First-principles data

ZrTi3S8 in Cmmm
functional: PBE
volumetric mass density: 3.280 g/cm3
avg. NN distance r_NN: 2.392 Å
length of lattice vector a: 8.432 Å
b: 8.434 Å
c-axis lattice parameter: 6.994 Å
average S-site bond length (3 nearest neighbors): 2.461 Å

Li2O in Fm-3m, +3.6% biaxial strain in the (110) plane
functional: PBEsol
volumetric mass density: 1.947 g/cm3
avg. NN distance r_NN: 1.989 Å
min. O–1NN distance: 1.989 Å
longest O–X distance (X = first-shell neighbor): 2.058 Å
strain perpendicular to the (110) plane: -1.486 %
experimental value: unstrained Li2O (Fm-3m): density = 2 g/cm³ (293 K)

AlB5As6 in Amm2
functional: PBE+D3(BJ)
volumetric mass density: 3.950 g/cm3
avg. NN distance r_NN: 1.983 Å
length of lattice vector a: 7.026 Å
b: 3.458 Å
c-axis lattice parameter: 18.36 Å
average As-site bond length (first coordination sphere): 1.981 Å

PbSnO2Te in I4mm
functional: PBEsol
volumetric mass density: 8.363 g/cm3
avg. NN distance r_NN: 2.425 Å
length of lattice vector a: 3.785 Å
c-axis lattice parameter: 13.46 Å
average Te-site bond length (12 nearest neighbors): 3.447 Å

RuNiZnSn in P4mm
functional: PBE
volumetric mass density: 9.711 g/cm3
avg. NN distance r_NN: 2.656 Å
length of lattice vector a: 3.179 Å
c-axis lattice parameter: 5.819 Å
average Ru-site bond length (13 nearest neighbors): 2.839 Å

NbTe4 in P4/mcc
functional: PBE
volumetric mass density: 6.595 g/cm3
avg. NN distance r_NN: 2.902 Å
length of lattice vector a: 6.623 Å
c-axis lattice parameter: 6.926 Å
average Nb-site bond length (8 nearest neighbors): 2.902 Å
experimental value: a = 6.499, c = 6.837 Å (subcell of incommensurately modulated structure)

Pd2Au3Cd2Si3 in P2/m
functional: PBEsol
volumetric mass density: 10.78 g/cm3
avg. NN distance r_NN: 2.562 Å
length of lattice vector a: 6.270 Å
b: 2.822 Å
c-axis lattice parameter: 9.931 Å
conventional unit-cell parameter β: 102.8 deg

NiSi in Fm-3m
functional: PBE
volumetric mass density: 5.409 g/cm3
avg. NN distance r_NN: 2.371 Å
length of lattice vector a: 4.741 Å
shortest interatomic distance involving Ni: 2.371 Å
experimental value: NiSi (B31 (MnP type), Pnma): density = 5.86 g/cm³

AlP in P63/mmc
functional: PBE
volumetric mass density: 2.414 g/cm3
avg. NN distance r_NN: 2.361 Å
length of lattice vector a: 4.090 Å
c-axis lattice parameter: 5.503 Å
shortest interatomic distance involving Al: 2.361 Å
experimental value: AlP (zincblende, F-43m): density = 2.424 g/cm³ (calculated from unit cell)

ZnSnO2 in P4/nmm
functional: rev-vdW-DF2
volumetric mass density: 5.936 g/cm3
avg. NN distance r_NN: 2.079 Å
length of lattice vector a: 3.887 Å
c-axis lattice parameter: 8.003 Å
average Zn-site bond length (4 nearest neighbors): 2.020 Å

WVN2 in Imm2
functional: PBEsol
volumetric mass density: 11.80 g/cm3
avg. NN distance r_NN: 2.108 Å
length of lattice vector a: 2.801 Å
b: 5.469 Å
c-axis lattice parameter: 4.829 Å
average W-site bond length (6 nearest neighbors): 2.115 Å

Na4MnTe2Cl2 in I4/mmm
functional: PBE
remark: not the ground state
volumetric mass density: 3.247 g/cm3
avg. NN distance r_NN: 2.762 Å
length of lattice vector a: 5.738 Å
c-axis lattice parameter: 14.70 Å
average Mn-site bond length (6 nearest neighbors): 3.027 Å

AgZn3SbO6 in R-3c
functional: PBEsol
volumetric mass density: 6.376 g/cm3
avg. NN distance r_NN: 1.967 Å
length of lattice vector a: 8.904 Å
c-axis lattice parameter: 11.87 Å
average Ag-site bond length (11 nearest neighbors): 2.599 Å

Ga3NPAs in Imm2
functional: r²SCAN
volumetric mass density: 5.156 g/cm3
avg. NN distance r_NN: 2.214 Å
length of lattice vector a: 3.704 Å
b: 3.705 Å
c-axis lattice parameter: 15.45 Å
average Ga-site bond length (first coordination sphere): 2.240 Å

RuNiSi3 in I4mm
functional: PBE
volumetric mass density: 6.393 g/cm3
avg. NN distance r_NN: 2.382 Å
length of lattice vector a: 3.160 Å
c-axis lattice parameter: 12.70 Å
average Si-site bond length (first coordination sphere): 2.687 Å

Sn4Se3Te in R-3m
functional: PBEsol
volumetric mass density: 6.343 g/cm3
avg. NN distance r_NN: 2.999 Å
length of lattice vector a: 4.271 Å
c-axis lattice parameter: 41.72 Å
average Sn-site bond length (6 nearest neighbors): 3.018 Å